First-principles data

compound  space group  case  theory  remark  result
uncovered Rh(111) surface  -  reaction O2 → O* + O* (dissociative adsorption), cell cross-section 0.99 nm² parallel to the surface  rev-vdW-DF2//r²SCAN+rVV10  r2SCAN+rVV10 missed its lab check on barriers; its electronic state is in doubt; r2SCAN+rVV10's magnetism here may be an artefact  E_a from the adsorbed state 0.09 eV; transition-state energy relative to the separated reactants -1.59 eV; reverse barrier 2.73 eV
β-Si3N4  -  O interstitial defect (O_i), total magnetic moment 1 μB for q = +1 and 0 μB for q = 0, metastable configuration at q = 0  hybrid DFT (HSE06)  such barriers missed their lab check, and real ones can be far lower  classical barrier for hole capture at charge state 0 (configuration-coordinate diagram) 0.01 eV; E_b (Marcus), hole capture, q = 0 0.01 eV
GaN  P6_3mc  prismatic SF lying in the (11-20) plane, 1/2[1-101] translation across the fault plane  LDA on r²SCAN geometries  not checked against measurements  planar fault energy 1036 mJ/m²
Si(100)-(2×1):H with one H on each dimer atom  -  etch step H2O2(g) → H2O (near the surface, with no covalent bond to it) + O (on its neighbour Si and the site's own Si), with the surface's Si-Si (the named bond) parted (the first reaction of H2O2 near the Si-Si back bond of (*Si)SiF3; once the site has reacted with 2 HF), simulation cell with a 1.18 nm² cross-section parallel to the surface  rev-vdW-DF2//r²SCAN+rVV10  r2SCAN+rVV10 missed its lab check on barriers; another bond may react more easily  E_a from the adsorbed state 0.44 eV; transition-state energy relative to the separated reactants 0.14 eV; reverse barrier 5.47 eV; max_(i<j) (E_j − E_i) along the reaction path 0.44 eV
MgNi2Sn  Fm-3m  r2SCAN structure  HSE06 + Boltzmann transport with a constant mean free path  the same calculation in r2SCAN missed its lab check  low-field Hall coefficient R_0 at T = 295 K 0.632 ×10⁻¹⁰ m³/C
Pca2₁ ZrO2 with 6.25% La on cation sites, compensated by vacancies on 1.56% of O sites  -  (001) film, equibiaxial strain 0%, one SQS realization, cell contents Zr30La2O63  r²SCAN+rVV10  not checked against measurements  lattice parameter a 5.300 Å; unit-cell parameter b 5.087 Å; c-axis lattice parameter 5.129 Å
interstitial oxygen in amorphous indium gallium zinc oxide (In:Ga:Zn = 5:1:3)  -  at a site where it rests at charge 0 as a peroxide ion, with O bonded to In at 2.17 Å, In at 2.21 Å, and O bonded to Zn at 2.00 Å, Zn at 2.07 Å, Zn at 2.19 Å  DD-PBE0  a learned potential made the glass; not checked against measurements, and a related check on crystals missed; a single hole may be bound too weakly; one site in one model  transition level ε(-/0) measured down from the CBM 1.14 eV; transition level ε(2-/-) measured down from the CBM 1.34 eV; transition level ε(-/0) measured from the VBM 1.70 eV; transition level ε(2-/-) measured from the VBM 1.50 eV
model 2 of the a-SiO2/a-InGaZnO4 interface with a nearby O vacancy and added H  -  depth in a-InGaZnO4 = 6.6 Å, relative to interface 1  DFT (r2SCAN)  one site in one model; a nearby site is lower; a lower state of another sort isn't counted; a lower structure may be missing; the passivant doesn't stay bonded at the defect; binding against interstitial H probably comes from the glass's unlike sites, not an attraction; includes a wider rearrangement of the stack; its depth differs with its charge; not checked against measurements  binding energy (positive if bound) relative to interstitial H 5.0 Å into the amorphous InGaZnO4, Fermi level at mid-gap of amorphous InGaZnO4 1.76 eV
GaMe3 adsorbed on amorphous Al2O3 with 7.2 OH per nm²  -  coverage 0.90 per nm², intact  r²SCAN+rVV10  one small patch, and a learned potential made the glass; the surface is metastable, as it has a lower form; a bond of the surface opens  energy cost of deforming the surface to its adsorbed geometry 0.17 eV; E_def(adsorbate) 0.24 eV; interaction energy (E_int) of the distorted fragments, adsorbate and surface -1.76 eV; E_c^nl contribution to E_ads -0.33 eV
a free-standing (110) film of 8 cation layers cut from polar orthorhombic (Pca21) HfO2  -  polar axis c, with 3 × (O added as a peroxide) on each face per 36 Å² cell  r²SCAN+rVV10  not checked against measurements  interlayer spacing between cation layers 1 and 2 (numbered from the surface with the higher vacuum level) 1.606 Å; interlayer spacing between cation layers 2 and 3 (numbered from the surface with the higher vacuum level) 2.026 Å; interlayer spacing between cation layers 3 and 4 (numbered from the surface with the higher vacuum level) 1.599 Å; interlayer spacing between cation layers 4 and 5 (numbered from the surface with the higher vacuum level) 2.031 Å; interlayer spacing between cation layers 5 and 6 (numbered from the surface with the higher vacuum level) 1.579 Å; interlayer spacing between cation layers 6 and 7 (numbered from the surface with the higher vacuum level) 2.043 Å
an isolated pair of neutral Cs and W atoms  -  lowest electronic state found  scalar-relativistic r²SCAN  -  HOMO energy at 1.5 Å -3.62 eV; HOMO energy at 1.6 Å -3.13 eV; HOMO energy at 1.8 Å -3.02 eV; HOMO energy at 2 Å -3.17 eV; HOMO energy at 2.2 Å -3.51 eV; HOMO energy at 2.4 Å -3.22 eV
gas-phase dissociative electron attachment e⁻ + CuH(hfac) → Cu(hfac) + H⁻  -  hfac: hexafluoroacetylacetonato  ωB97M-V//ωB97X-D3(BJ)  not checked against measurements  E_th (thermochemical, 0 K) 0.96 eV